Calculated properties

DFT-r2SCAN gives F6MnRbSc (space group Ima2) a calculated band gap of 3.21 eV.